Calculated properties

Within vdW-DF-cx, InCu₇O₄ (C2/m) is found to have a mean electron mass of 0.19 electron masses.

Within r2SCAN meta-GGA, PbBi₂S₄ (R3̄m) is found to have a mean electron mass of 0.24 electron masses.

InGaS₃ (Cmc2₁) (-1% [001] uniaxial strain) was studied in r2SCAN+D3(BJ), where its mean electron mass equals 0.24 electron masses.

CsBi4Te6 (C2/m) (+2% biaxial strain in the (100) plane, other dimensions held) was studied in r2SCAN meta-GGA, where its mean electron mass equals 0.39 electron masses.

Within r2SCAN meta-GGA, Pb₄CdTe₅ (I4/mmm) is found to have a mean electron mass of 0.17 electron masses.

Cs₂BaCd₂S₄ (C2/m) was studied in r2SCAN meta-GGA, where its mean electron mass equals 0.32 electron masses.

Within HSE06+D3, C₆H₁₈BGaO (P2₁/c) (2 GPa) is found to have a mean electron mass of 0.92 electron masses.

Within r2SCAN+D3(BJ), C₄H₁₀Te (P1) is found to have a mean electron mass of 0.78 electron masses.